Calculated properties

According to LAK, the (100) surface of HfO2 (space group P42/nmc) (5.3 Å film) has an electron affinity χ of 2.0 eV. Measurements on HfO2 (phase not stated) find an electron affinity of 2.5 eV.
At the GGA-PBE level, the (110) face of cubic cadmium(II) selenide (space group F-43m) (11.0 Å thick) shows an electron affinity χ of 4.5 eV. Measurements on CdSe (wurtzite, P63mc) find an electron affinity of 4.95 eV (300 K).
According to LDA, the (11-20) face of In4AlP5 (space group R3m) (8.2 Å thick) has an electron affinity χ of 4.2 eV.
According to r²SCAN, the (001) face of rutile magnesium difluoride (space group P42/mnm) (7.6 Å thick) has an electron affinity χ of 1.4 eV.
According to r2SCAN+D4, the (11-20) face of wurtzite magnesium monoxide (9.9 Å thick) has an electron affinity χ of 2.1 eV. In experiments on MgO (rocksalt, Fm-3m), the electron affinity is 0.85 eV (300 K).
According to WC, the (11-20) surface of rhombohedral Bi (space group R-3m) (6.9 Å film) has an electron affinity χ of 4.2 eV.
At the PBE+D3(BJ) level, a two-dimensional structure of ZrAsBr (space group P3m1) (3L) (remark: doubtful) shows an electron affinity χ of 5.6 eV.
At the GGA-PBEsol level, the (010) surface of HfZrS4 (space group P21/m) (7.5 Å film) shows an electron affinity χ of 4.5 eV.
According to GGA-PBE, the (11-20) surface of InAlS3 (space group R3c) (12.6 Å film) has an electron affinity χ of 5.0 eV.
According to PBE+D3(BJ), a sheet of InGaSe2 has an electron affinity χ of 4.0 eV.
At the HSE06@PBE level, a (11-20) slab of CdZnTe2 (approx. thickness: 9 Å, orientation: {110} (parent cubic basis), substitution: Se for outermost Te) shows an electron affinity χ of 3.6 eV.
At the HSE06 level, a two-dimensional structure of boron nitride (BN) (space group P-6m2) (2L) (remark: doubtful) shows an electron affinity χ of 1.0 eV. Experimentally, BN (cubic, F-43m) has an electron affinity of -0.3 eV.